First-principles data

Zn6P3Br2Cl [P31m]; HSE (remark: doubtful: it includes the strain energy of another functional's geometry); mixing energy relative to Zn$_{2}$PBr and Zn$_{2}$PCl in the P3m1 structure: -0.768 meV atom⁻¹
Zn6P3BrCl2 [P31m]; PBEsol+D3(BJ) (remark: doubtful: the cell and its end members may not have kept one structure); mixing energy relative to Zn$_{2}$PBr and Zn$_{2}$PCl in the P3m1 structure: 0.303 meV atom⁻¹